Compound & Space group & Method & V/N [A^3/atom] \\
\hline
ordered Ti3Al0.5In0.5N & Fm-3m & vdW-DF-cx & 14.1 \\
Y3NiAg2 & P4/mmm & GGA-PBEsol & 21.5 \\